compound; symmetry; case; functional; remark; result
a-SiO2 slab with 4.1 surface OH per nm²; -; "reaction [CH3O3S]* + Ru(tmm)(CO)3 → [CH3O3S]Ru(tmm)(CO)2* + CO (Ru(tmm)(CO)3 = tricarbonyl(trimethylenemethane)ruthenium) at a full inhibitor layer of methanesulfonic acid (bound by MeSO3H + OH* → CH3SO3* + H2O; 3.4 per nm²), less one molecule per cell,, 1.45 nm² cell"; rev-vdW-DF2//r²SCAN+rVV10; "not checked against measurements; one patch of a glass that a learned potential made; the slab has a lower form"; "energy of the adsorbed products relative to the separated reactants 0.93 eV; energy of the separated products relative to the separated reactants 1.18 eV"
β-silicon nitride; -; C substituting for Si adjacent to C substituting for Si, charge -1, spin 1/2, about C1 symmetry, nucleus: N with 1 C at 1.47 Å and 2 Si at 1.76 to 1.78 Å, 1.47 Å from the atom with the most spin; HSE; this charge is never the stable one; site-projected net spin of p character (PAW sphere) 0.011 electrons
neutral Mg atom interacting with a neutral Nb atom in vacuum; -; lowest electronic state found, classical scattering by the repulsive part of the potential, by centre-of-mass energy; scalar-relativistic ωB97M-V; not checked against measurements; "σMT(E = 100 eV) 3.71 Å²; σMT(E = 300 eV) 2.06 Å²; σMT(E = 1000 eV) 0.997 Å²; σMT(E = 3000 eV) 0.468 Å²"
pristine Ru(0001); -; "reaction [C4H10O3P]H* + MoCl5 → [C4H10O3P]MoCl4* + HCl at a full inhibitor layer of butylphosphonic acid (bound by BuPO3H2 → PC4H10O3* + ½ H2; 5.7 per nm²), 1.57 nm² cell, gas at 10 Pa"; transition-state theory on rev-vdW-DF2//r²SCAN+rVV10; "not checked against measurements; each molecule is taken to wait as the bound ion; from a constrained structure, not a true saddle; the adsorbed precursor is ionized, so this holds only at about one per cell; the final products' energy is unknown; the reference layer relaxed to a lower form; with estimated vibrations"; "log10 of the site-normalized net reaction rate in s⁻¹ at 250 °C, with competing channels neglected -30.5; log10 of the site-normalized net reaction rate in s⁻¹ at 400 °C, with competing channels neglected -23.1; log10 of the site-normalized net reaction rate in s⁻¹ at 550 °C, with competing channels neglected -19.2"
gaseous AsH2Cl; -; name: chloroarsine; ωB97M-V//ωB97X-D3(BJ); -; IP_vert 10.29 eV
atomic fluorine on Cu(111); -; 2.0 F atoms/nm², most stable site; RPBE on rescaled rev-vdW-DF2 geometries; the same calculation in rev-vdW-DF2 missed its lab check on pure metals; adsorption energy (F taken from gaseous HF minus ½ H2, negative if exothermic) -0.06 eV
GaAs (gallium arsenide); F-43m, cubic; recoiling As atom, bonded to 4 Ga, 144-atom cell at 0 K, kicked along [0.75 0.4 1], 54° from pointing at a bonded neighbour, on a line that passes 1.3 Å from the As atom 3.8 Å ahead, one trajectory after a recoil of 14.3 eV; r²SCAN molecular dynamics; -; "kinetic energy of the primary knock-on atom at 60.43 fs 3.15 eV; kinetic energy of the primary knock-on atom at 93.27 fs 1.56 eV; kinetic energy of the primary knock-on atom at 139.82 fs 0.58 eV; kinetic energy of the primary knock-on atom at 199.82 fs 0.44 eV; kinetic energy of the primary knock-on atom at 304.82 fs 0.12 eV; kinetic energy of the primary knock-on atom at 454.82 fs 0.02 eV"
interstitial N2 in amorphous InGaZnO_x (In:Ga:Zn = 3:2:1); -; at a site beside a void where it rests at charge 0 as an N2 molecule, with N bonded to no metal, and N bonded to no metal, Fermi level at the conduction band minimum, against N2 gas; HSE06 (relaxed in HSE06); "a learned potential made the glass; not checked against measurements; without dispersion; one site in one model"; charged-state formation energy (q = 0) 1.82 eV
layered hexagonal (held flat) Al0.75Sc0.25N with Zn on 12.5% of the cation sites and compensating vacancies on 4.17% of the N sites; -; stress-free, one quasi-random Al30Sc12Zn6N46 cell; HSE06 on r²SCAN+rVV10 geometries; not checked against measurements; energy referenced to the wurtzite polymorph 80.6 meV per formula unit
clean Si(001)-(2×1) surface; -; "reaction GeH4(g) → GeH3* + H* (dissociative adsorption; GeH3 goes to the C atom and H to the Si atom) at the two atoms of one dimer (bare Si and bare C), 2.36 nm² cell"; transition-state theory on HSE06-D3(BJ)//r²SCAN+rVV10; r2SCAN+rVV10 missed its lab check on barriers; "log10 of the gas-surface reaction rate in s⁻¹ per free site at a reactant gas pressure of 1 Torr and 400 °C 4.2; log10 of the gas-surface reaction rate in s⁻¹ per free site at a reactant gas pressure of 1 Torr and 600 °C 3.9; log10 of the gas-surface reaction rate in s⁻¹ per free site at a reactant gas pressure of 1 Torr and 800 °C 3.7; log10 of the gas-surface reaction rate in s⁻¹ per free site at a reactant gas pressure of 1 Torr and 1000 °C 3.6; log10[k(400 °C)/s⁻¹], starting from the adsorbed state 9.5; log10[k(600 °C)/s⁻¹], starting from the adsorbed state 9.9"
Ga2O3 glass; -; reaction Ga-O + H2O → Ga-OH + H-O of one molecule with one Ga-O bond, at one 1.93 Å bond picked for a low transition state, with the attacked Ga bonded to 4 O, and the leaving O to 3 Ga at angles of 93° and 137° to the bond; PBE0-D3(BJ) on r²SCAN+rVV10 geometries; a learned potential made the glass; calculated Eg(Γ) before the molecule arrives 4.52 eV
AsH3 adsorbate on a bare α-Al2O3(0001) slab; -; coverage 0.73 per nm², intact; r²SCAN+rVV10; not checked against measurements; Ead (negative values indicate attraction to the surface) -0.79 eV
gas-phase silylation SiH(N(CH3)2)3 + SiH4 → CH3N(CH3)Si(N(CH3)2)(SiH3)N(CH3)CH3 + H2; -; -; transition-state theory with Eckart tunneling on ωB97M-V//ωB97X-D3(BJ); not checked against measurements; "decadic logarithm of the fraction of reactive collisions in the infinite-pressure limit at 100 °C -44.2; decadic logarithm of the fraction of reactive collisions in the infinite-pressure limit at 200 °C -36.0; decadic logarithm of the fraction of reactive collisions in the infinite-pressure limit at 300 °C -30.6; decadic logarithm of the fraction of reactive collisions in the infinite-pressure limit at 400 °C -26.7"
6-atom Cu nucleus on a Ti(0001) substrate; -; unreacted with the surface; GGA-PBEsol; "the same calculation in r2SCAN+rVV10 missed its lab check; the program warned about an electronic state; the slab's magnetism may be an artefact"; energy of the heaped or upright form less the flat-lying form 1.33 eV
amorphous InGaZnO4 with 6.9 OH per nm²; -; "reaction O-H* + O-Mg(C5H5)* → (O)2Mg* + CpH (later ligand exchange; following O-H* + MgCp2 → O-Mg(C5H5)* + CpH; the grafted Mg is bonded to one O and one OH of the surface), 1.16 nm² cell"; RPBE//r²SCAN+rVV10; "not checked against measurements; one patch of a glass that a learned potential made"; overall reaction energy to separated products, best site found 0.02 eV
the reaction Co(CO)2* → Co(CO)* + CO* on Co/Si-terminated CoSi(100) precovered with 8.5 SiCl per nm²; -; 1.17 nm² cell; harmonic transition-state theory on r²SCAN+rVV10//rev-vdW-DF2; "the same calculation in rev-vdW-DF2 missed its lab check on clean surfaces' barriers; the layer rearranges into a higher form than its reference, and a lower one may exist; the search may have missed a lower arrangement of the layer; only an estimate, as no saddle converged; the slab's lower magnetic state isn't used"; "log10 of the forward rate constant in s⁻¹ at 200 °C 7.2; log10 of the forward rate constant in s⁻¹ at 300 °C 8.2; log10 of the forward rate constant in s⁻¹ at 400 °C 8.9; log10(k_rev/s⁻¹) at 300 °C, per site at unit coverages -2.1"